{"formula": "tetragonal Ir3MoTi4(100) surface", "sg": "I4/mmm", "case": "d_slab = 10.9 Å", "xc": "DFT-LDA", "remark": "doubtful: it includes the strain energy of another functional's geometry", "specific surface energy [J/m2]": 2.85}
{"formula": "CaMnSb2", "sg": "P4/nmm", "case": "(100) surface, 4.3 Å film", "xc": "HSE", "remark": "not the ground state; doubtful: it includes the strain energy of another functional's geometry", "specific surface energy [J/m2]": 0.49}
{"formula": "GdB2", "sg": "P6/mmm", "case": "(11-20) surface, 8.2 Å film", "xc": "DFT-LDA", "remark": "doubtful: it includes the strain energy of another functional's geometry", "specific surface energy [J/m2]": 2.19}
{"formula": "InTeS", "sg": "Cmcm", "case": "(110) surface, 11.3 Å film", "xc": "SevenNet-0 (machine-learned potential)", "specific surface energy [J/m2]": 0.34}
{"formula": "cubic IrNbTaTi(110) surface", "sg": "F-43m", "case": "d_slab = 13.4 Å", "xc": "r²SCAN+SOC", "remark": "doubtful: it includes the strain energy of another functional's geometry", "specific surface energy [J/m2]": 2.52}
{"formula": "tetragonal IrLaSbO(101) surface", "sg": "P4/nmm", "case": "d_slab = 7.6 Å", "xc": "SevenNet-0 (machine-learned potential)", "specific surface energy [J/m2]": 0.85}
{"formula": "Ti2FeIn", "sg": "P4/mmm", "case": "(110) surface, 4.1 Å film", "xc": "MS-B86bl", "remark": "doubtful: it includes the strain energy of another functional's geometry", "specific surface energy [J/m2]": 1.60}
{"formula": "monoclinic PdPtTe2Se2(010) surface", "sg": "P21/c", "case": "d_slab = 13.0 Å", "xc": "GGA-PBEsol", "specific surface energy [J/m2]": 0.45}